We ran HSE06@PBE on WMoTe4 (P-6m2) (+1.2% shear strain between [1-100] and [0001]) and found that its computed band gap is 1.12 eV.
When Al5InP2As4 (Pmm2) is calculated with SCAN, the computed band gap is 1.51 eV.
When Zr2SnCaO6 (Pmm2) is calculated with DFT-LDA, the computed band gap is 2.82 eV.
We ran GGA-PBE on Si3GeO8 (Pmmm) and found that its computed band gap is 3.57 eV.